First-principles data

hydroxylated wurtzite ZnO(0001) with 5.6 bridging OH/nm², reaction OH* + H2S → SH* + H2O (surface group's replacement), 1.08 nm² cell by r2SCAN+rVV10 (remark: the polar slab has an unscreened field; the saddle covers only a later part of the step) → Zn-O distance at the transition state (a bond that the reaction breaks, longest of 3) 2.97 Å, lower bound on the transition state's imaginary frequency 67 cm-1